Simulation summary

crystal; system; functional; remark; result
the gas-phase abstraction Rh(MeCp)(chd) + NH2 → Rh(cyclo[C(CH2)CHCHCHCH])(chd) + NH3; chd: 1,3-cyclohexadiene; PBE0-D3(BJ)//ωB97X-D3(BJ); the same calculation in ωB97M-V missed its lab check on activation energies; activation enthalpy at 298 K (from separated reactants, doublet path) 6.6 kJ/mol
the gas-phase protolysis SiHCl3 + CH3C(O)OH → SiCl3OC(CH3)(O) + H2; -; PBE0-D3(BJ)//ωB97X-D3(BJ); the same calculation in ωB97M-V missed its lab check on activation energies; activation enthalpy at 298 K (from separated reactants, singlet path) 67.4 kJ/mol
vapor-phase ligand metathesis of BBr₃ with SiH(CH₃)₃ giving BHBr₂ and SiBr(CH₃)₃; -; PBE0-D3(BJ)//ωB97X-D3(BJ); not checked against measurements; activation enthalpy at 298 K (from separated reactants, singlet path) 29.6 kJ/mol
gas-phase protolysis SiH3N(CH3)2 + CH3C(O)OH → SiH2(N(CH3)2)(OC(CH3)(O)) + H2; -; PW6B95-D3(BJ)//ωB97X-D3(BJ); the same calculation in ωB97M-V missed its lab check on activation energies; activation enthalpy at 298 K (from separated reactants, singlet path) 69.1 kJ/mol
vapor-phase ligand metathesis of Ga(CH₃)₃ with GeH₄ giving GaH(CH₃)₂ and GeH₃CH₃; -; ωB97M-V//ωB97X-D3(BJ); not checked against measurements; activation enthalpy at 298 K (from separated reactants, singlet path) 134.5 kJ/mol
gas-phase abstraction pathway from SiCl(CH₃)₃ + SiCl₃ to Si(CH₃)₃ + SiCl₄; -; r²SCAN-D4//ωB97X-D3(BJ); the same calculation in ωB97M-V missed its lab check on activation energies; activation enthalpy at 298 K (from separated reactants, doublet path) 82.5 kJ/mol
the gas-phase protolysis Co(CH2CHCH2)(CO)3 + HN(CH3)2 → Co(N(CH3)2)(CO)3 + CH3CHCH2; -; PW6B95-D3(BJ)//ωB97X-D3(BJ); the same calculation in ωB97M-V missed its lab check on activation energies; activation enthalpy at 298 K (from separated reactants, singlet path) 100.6 kJ/mol
protonolysis reaction Ta(CH₃O)I₄(g) + CH₃OH(g) → Ta(CH₃O)₂I₃(g) + HI(g); -; r²SCAN-D4//ωB97X-D3(BJ); the same calculation in ωB97M-V missed its lab check on activation energies; activation enthalpy at 298 K (from separated reactants, singlet path) -18.9 kJ/mol
the gas-phase protolysis WBr2F3 + HF → WBrF4 + HBr; -; r²SCAN-D4//ωB97X-D3(BJ); "the same calculation in ωB97M-V missed its lab check on activation energies; the saddle lies below the separated products; strong spin-orbit coupling is left out"; activation enthalpy at 298 K (from separated reactants, doublet path) -32.6 kJ/mol
the gas-phase oxidative addition Rh(CH2CHCH2)(CO) + N2H4 → Rh(CH2CHCH2)(NH2)2(CO); -; ωB97M-V//ωB97X-D3(BJ); "this method missed its lab check on activation energies; spin-contaminated"; activation enthalpy at 298 K (from separated reactants, singlet path) 73.2 kJ/mol
gas-phase ligand exchange Cu(dmap)2 + BCl3 → Cu(dmap)Cl + BCl2OCH(CH2N(CH3)2)(CH3); dmap: 1-dimethylamino-2-propoxide; r²SCAN-D4//ωB97X-D3(BJ); "not checked against measurements; the saddle lies below the separated products"; activation enthalpy at 298 K (from separated reactants, doublet path) -138.2 kJ/mol
formation of Ti(SiClF₂)(CH₃)Cl₂ from Ti(CH₃)Cl₃ and SiF₂ via gas-phase insertion; -; ωB97M-V//ωB97X-D3(BJ); this method missed its lab check on activation energies; activation enthalpy at 298 K (from separated reactants, singlet path) 2.1 kJ/mol
protonolysis reaction MoOCl₃(g) + HCOOH(g) → MoO(HCOO)Cl₂(g) + HCl(g); -; r²SCAN-D4//ωB97X-D3(BJ); the same calculation in ωB97M-V missed its lab check on activation energies; activation enthalpy at 298 K (from separated reactants, doublet path) -15.7 kJ/mol
protonolysis reaction BBr₂Cl(g) + HCl(g) → BBrCl₂(g) + HBr(g); -; PW6B95-D3(BJ)//ωB97X-D3(BJ); the same calculation in ωB97M-V missed its lab check on activation energies; activation enthalpy at 298 K (from separated reactants, singlet path) 79.6 kJ/mol
vapor-phase ligand metathesis of SiH₂I₂ with AlI₃ giving SiHI₃ and AlHI₂; -; PBE0-D3(BJ)//ωB97X-D3(BJ); "not checked against measurements; the saddle lies below the separated products"; activation enthalpy at 298 K (from separated reactants, singlet path) 49.6 kJ/mol
the gas-phase reaction MoCp2 + SiH(OSiH3)3 → MoH(Si(OSiH3)3)Cp2; "second reactant: a molecular model of a hydride; surface modeled: silica"; PW6B95-D3(BJ)//ωB97X-D3(BJ); not checked against measurements; activation enthalpy at 298 K (from separated reactants, triplet path) 2.0 kJ/mol
gas-phase abstraction (η6-ethylbenzene)(η4-1,3-butadiene)ruthenium + O → Ru(cyclo[C(CH₂CH₂)CHCHCHCHCH])(CH₂CHCHCH₂) + OH; PhEt: ethylbenzene; PW6B95-D3(BJ)//ωB97X-D3(BJ) (ωB97X-V for some structures); "the same calculation in ωB97M-V missed its lab check on activation energies; the saddle lies below the separated products"; activation enthalpy at 298 K (from separated reactants, triplet path) -104.7 kJ/mol
protonolysis reaction GeH₃OH(g) + H₂O(g) → GeH₂(OH)₂(g) + H₂(g); -; PW6B95-D3(BJ)//ωB97X-D3(BJ); the same calculation in ωB97M-V missed its lab check on activation energies; activation enthalpy at 298 K (from separated reactants, singlet path) 156.8 kJ/mol
protonolysis reaction WO(OH)₂Cl₂(g) + H₂O(g) → WO(OH)₃Cl(g) + HCl(g); -; PBE0-D3(BJ)//ωB97X-D3(BJ); "the same calculation in ωB97M-V missed its lab check on activation energies; the saddle lies below the separated products"; activation enthalpy at 298 K (from separated reactants, singlet path) -1.4 kJ/mol
the gas-phase protolysis Rh(C2H4)2Cp + CH3SH → Rh(C2H4)2(CH3S) + CpH; -; PW6B95-D3(BJ)//ωB97X-D3(BJ); "the same calculation in ωB97M-V missed its lab check on activation energies; the saddle lies below the separated products; part of the path wasn't followed, so the barrier may be higher"; activation enthalpy at 298 K (from separated reactants, singlet path) 98.3 kJ/mol
gas-phase ligand exchange AlH(CH3)2 + Si(CH3)3(N(CH3)2) → AlH(N(CH3)2)(CH3) + Si(CH3)4; -; r²SCAN-D4//ωB97X-D3(BJ); not checked against measurements; activation enthalpy at 298 K (from separated reactants, singlet path) 50.3 kJ/mol
gas-phase oxidative addition NbCp(CO)3 + CH3OH → NbH(CH3O)Cp(CO)3; -; PBE0-D3(BJ)//ωB97X-D3(BJ); the same calculation in ωB97M-V missed its lab check on activation energies; activation enthalpy at 298 K (from separated reactants, singlet path) 31.9 kJ/mol
protonolysis reaction TaCl₅(g) + HBr(g) → TaBrCl₄(g) + HCl(g); -; r²SCAN-D4//ωB97X-D3(BJ); the same calculation in ωB97M-V missed its lab check on activation energies; activation enthalpy at 298 K (from separated reactants, singlet path) 4.2 kJ/mol
protonolysis reaction TiCl₃F(g) + HCl(g) → TiCl₄(g) + HF(g); -; PBE0-D3(BJ)//ωB97X-D3(BJ); the same calculation in ωB97M-V missed its lab check on activation energies; activation enthalpy at 298 K (from separated reactants, singlet path) 48.4 kJ/mol
gas-phase protolysis Sc(Me-amd)Cp2 + HCl → Sc(Me-amd)CpCl + CpH; Me-amd: N,N'-dimethylacetamidinate; PBE0-D3(BJ)//ωB97X-D3(BJ); "the same calculation in ωB97M-V missed its lab check on activation energies; a lower saddle may exist"; activation enthalpy at 298 K (from separated reactants, singlet path) 21.9 kJ/mol
protonolysis reaction WBr₅(g) + H₂O₂(g) → W(OOH)Br₄(g) + HBr(g); -; ωB97M-V//ωB97X-D3(BJ); "this method missed its lab check on activation energies; strong spin-orbit coupling is left out"; activation enthalpy at 298 K (from separated reactants, doublet path) 15.8 kJ/mol
gas-phase abstraction Ti(CH3)2Cp2 + NH2 → Ti(CH2)(CH3)Cp2 + NH3; -; ωB97M-V//ωB97X-D3(BJ); this method missed its lab check on activation energies; activation enthalpy at 298 K (from separated reactants, doublet path) 17.5 kJ/mol
the gas-phase protolysis IrF6 + CH3SH → Ir(CH3S)F5 + HF; -; r²SCAN-D4//ωB97X-D3(BJ); "the same calculation in ωB97M-V missed its lab check on activation energies; strong spin-orbit coupling is left out"; activation enthalpy at 298 K (from separated reactants, doublet path) 61.1 kJ/mol
protonolysis reaction Ta(CH₃)₃ClI(g) + HI(g) → Ta(CH₃)₃I₂(g) + HCl(g); -; ωB97M-V//ωB97X-D3(BJ); this method missed its lab check on activation energies; activation enthalpy at 298 K (from separated reactants, singlet path) 60.6 kJ/mol
the gas-phase protolysis Nb(NH2)2Cl3 + NH3 → Nb(NH2)3Cl2 + HCl; -; PW6B95-D3(BJ)//ωB97X-D3(BJ); "the same calculation in ωB97M-V missed its lab check on activation energies; the saddle lies below the separated products"; activation enthalpy at 298 K (from separated reactants, singlet path) 35.0 kJ/mol
protonolysis reaction ReCl₅(g) + N₂H₄(g) → Re(NH₂NH)Cl₄(g) + HCl(g); -; PBE0-D3(BJ)//ωB97X-D3(BJ); "the same calculation in ωB97M-V missed its lab check on activation energies; strong spin-orbit coupling is left out"; activation enthalpy at 298 K (from separated reactants, triplet path) -54.5 kJ/mol
protonolysis reaction IrH(PF₃)₄(g) + HCl(g) → IrCl(PF₃)₄(g) + H₂(g); -; PW6B95-D3(BJ)//ωB97X-D3(BJ); "the same calculation in ωB97M-V missed its lab check on activation energies; a lower saddle may exist"; activation enthalpy at 298 K (from separated reactants, singlet path) 173.1 kJ/mol